{"formula": "rhombohedral In3Ga3AlP7", "sg": "R3m, no. 160", "xc": "BEEF-vdW", "remark": "doubtful: it includes the strain energy of another functional's geometry", "formation energy [eV per atom]": -0.33}